Task: estimate the MACE-MPA-0 (machine-learned potential) result for TaCo2Ti (P4/mmm, tetragonal) (remark: not the ground state).
Answer: min. optical phonon freq. at Γ (imag. as negative) -70.87 cm⁻¹